GaAl4P3As2 [Imm2] was studied in DFT-PBE, where its lattice parameter a equals 3.958 Å, its cell length b equals 19.78 Å, its c-axis lattice parameter equals 5.595 Å, its crystallographic density D_x equals 3.188 g/cm^3, its nearest-neighbor distance averaged over all atoms equals 2.403 Å and its closest atom–atom distance equals 2.386 Å.